First-principles data

LDA predicts that CsRb<sub>3</sub>S<sub>2</sub> [P-4m2, No. 115] has a hole effective mass m<sub>h</sub>* harmonically averaged over directions of 1.858 m_0.
LDA (VWN) predicts that RbInO2 [R3m] (remark: doubtful) has a hole effective mass m<sub>h</sub>* harmonically averaged over directions of 1.854 m_0.
r2SCAN gives Sr<sub>4</sub>PoS<sub>3</sub> [Pm-3m, No. 221] a hole effective mass m<sub>h</sub>* harmonically averaged over directions of 0.417 m_0, a highest Γ-point phonon frequency of the simulation cell of 188.2 cm-1 and a ΔH<sub>mix</sub> relative to SrPo (Fm-3m) and SrS (Fm-3m) of 127.2 meV per atom.
MS1 predicts that AgC2N3 [Cmcm] (remark: doubtful) has a hole effective mass m<sub>h</sub>* harmonically averaged over directions of 1.094 m_0.
r²SCAN+D3(BJ) gives MgZnY<sub>4</sub>O<sub>8</sub> [F-43m, No. 216] a hole effective mass m<sub>h</sub>* harmonically averaged over directions of 1.272 m_0, a highest Γ-point phonon frequency of the simulation cell of 563.6 cm-1 and a ΔH<sub>mix</sub> relative to ZnY<sub>2</sub>O<sub>4</sub> (Fd-3m) and MgY<sub>2</sub>O<sub>4</sub> (Fd-3m) of -0.755 meV per atom.
rMGGAC predicts that LaNiBi [F-43m] has a hole effective mass m<sub>h</sub>* harmonically averaged over directions of 0.218 m_0.
TASK gives MgScIrGe [F-43m, No. 216] a hole effective mass m<sub>h</sub>* harmonically averaged over directions of 0.335 m_0.
r2SCAN gives KAcSnPbSe<sub>4</sub> [I-4m2, No. 119] a hole effective mass m<sub>h</sub>* harmonically averaged over directions of 0.121 m_0.